formula; symmetry; system; theory; remark; result
non-crystalline In–Ga–Zn oxide with [In]:[Ga]:[Zn] = 10:1:1; -; "O atom (bonded to 3 In and 1 Ga; 3.52 Å from the defect) at interstitial H (charge -1; as a hydroxyl; nearest metals Zn at 2.3 Å, Ga at 2.4 Å, In at 2.6 Å, In at 2.6 Å and In at 2.9 Å)"; r2SCAN meta-GGA; "such values missed their lab check; a learned potential made the glass; it may ionize in a larger cell; metals trap two of the electrons, and in HSE06 such forms are almost never as stable as charge +1; includes a lasting rearrangement of the glass"; "NQCC C_Q for ¹⁷O -2.95 MHz; η (EFG) 0.88"
Ruddlesden-Popper phase Sr₄Ti₃O₁₀; -; (001) film at -3% biaxial strain, space group Cmce; r2SCAN+rVV10; "not checked against measurements; the Ruddlesden-Popper cell can't hold tilts that may lower it"; "effective number of nearest neighbors around Ti 5.9; greatest distance of any Ti atom from its ideal site 0.03 Å; greatest distance of any O atom from its ideal site 0.29 Å"
amorphous InGaZnO₄ (a-InGaZnO₄); -; "In atom (with a share of the trapped electrons; neighbours O at 2.06, 2.14 and 2.25 Å; nearest metal Ga at 2.68 Å; 2.27 Å from the defect) at an O vacancy (charge 0; the missing O was bonded to 1 In, 1 Ga and 2 Zn; nearest metals Ga at 1.8 Å, In at 2.3 Å, Zn at 2.5 Å, Zn at 2.5 Å and Zn at 3.2 Å)"; r2SCAN meta-GGA; a learned potential made the glass; defect-induced increase in the s-electron population of the atom's sphere 0.13
the gas-phase dissociative ionization e⁻ + Si(NH2)(NMe2)2 → Si(NMe2)2 + NH2⁺ + 2 e⁻; -; -; PBE0-D3(BJ)//ωB97X-D3(BJ); not checked against measurements; 0 K thermochemical threshold energy 13.67 eV
intermediate in the aqueous oxidation of the Si-H bond of Si(GeH3)3-H (a cluster model of SiGe) by HO2⁻; -; "3 further explicit waters, etchant at 1 mol/L, multistep oxidation; at this point: adduct"; ωB97M-V/SMD//B3LYP-D4; -; "Si-H Wiberg bond order (bond to the leaving group) 0.90; intrinsic atomic orbital partial charge on the central silicon atom 0.47 e; leaving H atom charge (IAO) -0.15 e; Wiberg bond index of the newly formed Si–O bond 0.38"
outward diffusion of H at the Rh(111) surface; -; the most weakly bound atom of an adsorbed layer of 14.2 H atoms/nm² (8 per cell), with the others left on the surface, from its most stable site up to 2.15 Å deep to that on the surface, no tunneling; r2SCAN+rVV10 + harmonic transition-state theory on rescaled rev-vdW-DF2 geometries and vibrations; "not checked against measurements; the slab may have a lower magnetic state"; "log10 of the rate coefficient in 1/s at 200 °C 10.5; log10 of the rate coefficient in 1/s at 300 °C 11.0; log10 of the rate coefficient in 1/s at 400 °C 11.2"
the 180° domain wall on (010) in polar orthorhombic (Pca21) HfO2; -; with the tetragonal pattern reversed and the polar layers in register, which is locally Pbca, strained across the polar axis by 0% along a and +3% along b; LDA on r2SCAN+rVV10 geometries; not checked against measurements; "wall energy -14 mJ/m²; energy barrier for collective wall migration by one step (O remains in its cation tetrahedron) 584.7 mJ/m²"
alpha-SnO; P4/nmm; C on Sn's site; HSE06 hybrid DFT; this method missed its lab check; only stable charge state 0.00 e
1T-PtSe₂ monolayer, free-standing, with one top-side Se point vacancy and one Ru atom; -; adsorbed state for incidence from below; r2SCAN+rVV10; -; "Bader charge of Ru 0.42 e; shortest Ru-Se distance 2.50 Å"
B-Ta2O5; C2/c; Mo on Ta's site; HSE06 hybrid DFT; -; "zero-phonon line energy E_ZPL for capture of a hole by the defect with charge 0 2.87 eV; Franck–Condon relaxation energy on hole trapping by the 0 charge state 1.05 eV; mean phonon energy E_ph for capture of a hole by the 0 charge state 84 meV; HR factor S, lower limit (h⁺ capture, charge state 0) 12.5; classical barrier for nonradiative hole capture in charge state 0 0.78 eV; E_em (radiative h⁺ capture, initial charge 0) 1.82 eV"
Si(110), with one H on each top Si atom; -; reaction Si-H* + PH2(tBu) → Si-PH(tBu)* + H2 (PH2(tBu) = (tert-butyl)phosphine), 1.25 nm² cell, gas at 10 Pa; transition-state theory on rev-vdW-DF2//r2SCAN+rVV10; "this method missed its lab check on sticking probabilities; with estimated vibrations"; "log10 of the net turnover frequency in s⁻¹ at 150 °C, neglecting competing reactions -18.3; log10 of the net turnover frequency in s⁻¹ at 250 °C, neglecting competing reactions -14.8; log10 of the net turnover frequency in s⁻¹ at 350 °C, neglecting competing reactions -12.3; log10 of the net turnover frequency in s⁻¹ at 450 °C, neglecting competing reactions -10.5"
bare Cu(111); -; "reaction [C2H3O2]* + MoCl5 → Cl* + [C2H3O2]MoCl4* at a full inhibitor layer of acetic acid (bound by AcOH → C2H3O2* + ½ H2; 6.7 per nm²), 1.48 nm² cell"; rev-vdW-DF2//r2SCAN+rVV10; "not checked against measurements; a higher saddle may lie on the way; an unconfirmed saddle; the adsorbed precursor is ionized, so this holds only at about one per cell"; activation energy E_a referenced to the adsorbed state 1.25 eV
regular network Zn-O bond near the interface of a-InGaZnO₄ with an a-HfO₂ overlayer; -; 0.4 Å into the amorphous HfO2 from interface 1, total charge 0, reaction: among the atoms of Zn-O + HF, a step that breaks Ga-O, Ga-O, Zn-O, Zn-O, O-H, Hf-O and Hf-O and forms Zn-O, O-H and Hf-O; r2SCAN meta-GGA; "one path at one site in one model; a more direct path may be much lower; more than one step, with one saddle converged; only H's modes are counted, with one too many at the saddle; not checked against measurements"; "zero-point energy correction to the forward activation energy, with hydrogen -0.077 eV; zero-point vibrational energy (ZPVE) correction to the forward barrier height, deuterium case -0.054 eV; zero-point shift of the backward barrier, protium -0.075 eV; ZPVE correction to the reverse reaction barrier with D -0.053 eV; ZPE correction to the reaction energy (H) -0.001 eV; reaction ZPE change, products minus reactants, with D -0.001 eV"
the gas-phase dissociative ionization e⁻ + BCl(OtBu) → BCl + OtBu⁺ (rearranged) + 2 e⁻; -; -; ωB97M-V//ωB97X-D3(BJ); not checked against measurements; 0 K thermochemical threshold energy 9.94 eV
breaking of the silicon-silicon bond in SiH₂(OH)-SiF₃ (a molecular model of silicon) by the HF₂⁻ ion in water; -; extra explicit waters: 3, etchant: 1 M, mechanism: associative; LC-ωPBE-D3(BJ)/SMD//B3LYP-D4; this method missed its lab check; "overall free-energy barrier ΔG‡ (25 °C, largest climb from the reactants or any earlier minimum) 44.9 kJ mol⁻¹; per-bond log10 TST rate (rate in s⁻¹) for 1 M etchant at T = 25 °C 4.9"
alpha-quartz silica; P3₂21; V_O-As_Si, total magnetization (μB): 1 for q = +2, 0 for q = +1, metastable minimum for q = +2; r2SCAN meta-GGA; "one charge would lose its carrier to a band; such energies were too low in their lab check"; "E_em for electron capture at q = +2 (vertical, if radiative) 5.65 eV; optical ionization energy (vertical) for hole detrapping from charge +2 0.96 eV"
the gas-phase dissociative ionization e⁻ + ReBr3 → ReBr2 + Br⁺ + 2 e⁻; -; -; CCSD(T)//ωB97X-D3(BJ); not checked against measurements; 0 K thermochemical threshold energy 14.26 eV
amorphous HfAl2O5; -; reaction Al-O + H2O → Al-OH + H-O of one molecule with one Al-O bond, at one 1.77 Å bond picked as typical, with the attacked Al bonded to 4 O, and the leaving O to 2 Al and 1 Hf at angles of 113° and 142° to the bond, before the molecule comes; r2SCAN+rVV10; a learned potential made the glass; "Bader charge on the attacked Al atom 2.48 e; leaving O Bader charge -1.57 e"
Cu₂O(100) with a bridging OH density of 5.6 nm⁻², as a model of the native oxide on Cu; -; reaction O-H* + HfCp2Me2 → O-Hf(C5H5)2Me* + CH4 (HfCp2Me2 = bis(cyclopentadienyl)dimethylhafnium), surface cell area 1.43 nm², p = 10 Pa; transition-state theory on r2SCAN+rVV10; this method missed its lab check on sticking probabilities; "log10 of the net turnover frequency in s⁻¹ at 150 °C, neglecting competing reactions 4.0; log10 of the net turnover frequency in s⁻¹ at 250 °C, neglecting competing reactions 3.3; log10 of the net turnover frequency in s⁻¹ at 350 °C, neglecting competing reactions 2.4; log10 of the net turnover frequency in s⁻¹ at 450 °C, neglecting competing reactions 1.7"
CoSi2; Fm-3m; fluorite-type structure, in shear on (001) along [100], other stresses relaxed; r2SCAN meta-GGA; -; "d(Si–Si) (most elongated Si–Si bond, shear strain γ = 0%) 2.656 Å; d(Si–Si) (most elongated Si–Si bond, shear strain γ = 1.4%) 2.681 Å; d(Si–Si) (most elongated Si–Si bond, shear strain γ = 3.5%) 2.724 Å; d(Si–Si) (most elongated Si–Si bond, shear strain γ = 7%) 2.821 Å"
BN on the Co/Si-terminated (100) surface of CoSi; -; -; optB88-vdW//rev-vdW-DF2; the same calculation in rev-vdW-DF2 missed its lab check; ΔE_form with BH₃, NH₃ and H₂ gases as the energy reference -0.46 eV
HfO₂ (polar orthorhombic Pca2₁) doped with Be on 3.12% of the cation sublattice and charge-balanced by vacancies on 1.56% of O sites; -; (001) film with ε_xx = ε_yy = +2% in the film plane, one quasirandom Hf₃₁BeO₆₃ supercell, monodomain, index 1 for the long axis, index 3 for the polarization direction relative to fluorite; GGA-PBEsol; not checked against measurements; "C11 243 GPa; C22 341 GPa; C33 319 GPa; C23 97 GPa; C13 68 GPa; C12 77 GPa"
AlAs (aluminum arsenide); -; Sb_Al, neutral defects at 1e20 cm⁻³; HSE06 (partly with r2SCAN force constants) + T-matrix and Boltzmann transport; "the same calculation in r2SCAN missed its lab check; from a small supercell, whose images affect the defect strongly; the force constants are rough"; "reduction in lattice thermal conductivity at room temperature 78 %; excess thermal resistivity at room temperature 35 m K/kW"
GaN (gallium nitride); -; Na_Ga, charge 0, spin 1, about Cs symmetry, nucleus: Ga with 4 N at 1.89 to 1.98 Å, 4.8 Å from the atom with the most spin, mean of 3 alike; DD-PBE0 on HSE06 geometries; the isotropic part lacks core polarization; "Fermi contact term for ⁶⁹Ga -7.53 MHz; anisotropic part (A∥ − a_iso)/2 of the ⁶⁹Ga hyperfine interaction 0.43 MHz"